## InGaZnO<sub>4</sub> in the amorphous state, O atom (bonded to 2 In, 1 Ga and 1 Zn; 3.60 Å from the defect) at an O vacancy holding one H (charge -1; as H on metal; the missing O was bonded to 1 In, 1 Ga and 1 Zn; nearest metals In at 1.8 Å, Zn at 1.9 Å, Ga at 2.1 Å, In at 2.7 Å and In at 3.5 Å)
HSE06 on r2SCAN geometries results
remark: such values missed their lab check; a learned potential made the glass; it may ionize in a larger cell; metals trap two of the electrons, and in HSE06 such forms are almost never as stable as charge +1
nuclear quadrupole coupling constant C_Q of ¹⁷O: 1.95 MHz

## clean Mo(110) surface, Cl atom (in Cl3Ti; bonded to Ti, and to Mo of the surface) of the adsorbed product of the step TiCl4 → TiCl3* + Cl*, coverage 0.89 per nm²
RPBE ΔSCF on r2SCAN+rVV10 geometries results
remark: not checked against measurements; the product may have lower forms
ΔBE(Cl 2p3/2) vs. Cl bonded to Ti in TiCl<sub>4</sub>(g) (adsorbate-free surface work function Φ added): -2.40 eV

## gas-phase reaction WF6 + SiH3OH → W(OSiH3)F5 + HF, second reactant: a molecular model of a lone silanol, in its smallest model; surface modeled: silica
transition-state theory with Eckart tunneling on ωB97M-V//ωB97X-D3(BJ) results
remark: not checked against measurements
log10 of the reaction efficiency k/k<sub>coll</sub> at 100 °C in the high-pressure limit: -13.2
log10 of the reaction efficiency k/k<sub>coll</sub> at 200 °C in the high-pressure limit: -11.6
log10 of the reaction efficiency k/k<sub>coll</sub> at 300 °C in the high-pressure limit: -10.5
log10 of the reaction efficiency k/k<sub>coll</sub> at 400 °C in the high-pressure limit: -9.7

## the (115)[1-10] symmetric tilt grain boundary in C11b WSi2
DFT-PBEsol results
remark: not checked against measurements; the work of separation may be too high; may not be converged
work of separation, W<sub>sep</sub>: 3.72 J/m^2

## gas-phase reaction [BHMe2]2 → 2 BHMe2
ωB97M-V//PBE0-D3(BJ) in PySCF results
remark: not checked against measurements
dissociation enthalpy at 298 K: 95.1 kJ mol⁻¹

## (110) face of silicon capped with chlorine atoms, reaction H2(g) + Cl* → H* + HCl(g) (exchange with a surface group; the two bonds swap partners) at a surface Si atom, 1.25 nm² cell
r2SCAN+rVV10 results
remark: includes the strain of a crowded layer
ZPE shift of the forward reaction barrier, from the adsorbed state: 0.06 eV
ZPE correction to the transition state energy, referenced to the separated reactants: 0.09 eV
ZPE shift of the initial-state adsorption energy (before reaction): 0.03 eV
ΔZPE of reaction (separated reactants → separated products): 0.08 eV

## monoclinic HfO2(010) between TiN(001) electrodes with 7.5 more O per nm², N atom (bonded to 5 Ti at 1.98 to 2.42 Å; 0.3 Å into the electrode from the electrode's outer plane) in a stack
r2SCAN ΔSCF results
remark: atoms' shifts narrowly missed their lab check; one small model of the interface
E<sub>B</sub>(N 1s) relative to E<sub>F</sub>, calibrated to one measured peak: 396.14 eV
N 1s core-level shift relative to the mean binding energy inside the electrode: -0.93 eV

## w-AlN:Sc with Sc at 50% of cation sites, (0001) film at +1% biaxial strain, one quasi-random Al24Sc24N48 cell
DFT (r2SCAN) results
remark: the same calculation in r2SCAN+rVV10 missed its lab check
ion-clamped dielectric constant perpendicular to c: 5.36
ε<sub>∞</sub> parallel to c: 5.75